Computed values

* TiTa4Mn5 [No. 123]: PET-OMat-S (machine-learned potential) (remark: without LO-TO splitting) ω_max(Γ) 317 1/cm
* Na2Sb2Se3S [No. 6]: TASK median optical excitation energy 4.325 eV
* MgAg8Sn2 [No. 12]: HSE12s theoretical band gap Eg 0.00 eV
* AgZnPO4 [I-4], Sb substituting for P, 1 in 5: vdW-DF-C09 (remark: doubtful: it includes the strain energy of another functional's geometry) substitutional energy 4.91 eV
* Y2C3N6 [No. 12], Er at the Y position, 25% Er-doped: HSE06 theoretical ε(lowest unoccupied) − ε(highest occupied) 3.531 eV, net spin magnetic moment per cell 3 μB, largest on-site spin moment 2.976 μB
* Hg2SiGeS2 [No. 7]: MS-B86bl (remark: doubtful: the gap is so narrow that the bands may be inverted) reciprocal of the direction-averaged inverse hole effective mass 0.476 m_e
* BaCaPb [No. 62], (001) surface, 9.6 Å thick: r²SCAN theoretical band gap Eg 0.29 eV
* ScInLa2Se6 [No. 6]: MACE-MPA-0 (machine-learned potential) (remark: doubtful: the cell and its end members may not have kept one structure) alloy formation enthalpy from the P21/m parent compounds ScLaSe3 and InLaSe3 16.82 meV atom⁻¹
* RhCu3Ga3 [No. 176]: PET-MAD-S 1.6 (machine-learned potential) (remark: without LO-TO splitting) ω_max(Γ) 247 1/cm
* TaSnPtS6 [Cm], sheet, 2 layers: HSEsol theoretical band gap Eg 0.00 eV
* CaMg5AlGa [No. 15]: HSE03 (remark: doubtful: the cell and its end members may not have kept one structure) alloy formation enthalpy from the Immm parent compounds CaMg5Ga2 and CaMg5Al2 7.304 meV atom⁻¹
* Fe7Ni3, thin film exposing the (100) face, film thickness ~13 Å, {110}-oriented with respect to the parent cubic axes, Ru in place of the outermost Fe: r²SCAN N(E) within ~0.2 eV of EF 0.772 states/eV per atom, spin polarisation near the Fermi level -64.65 %, largest on-site spin moment 2.982 μB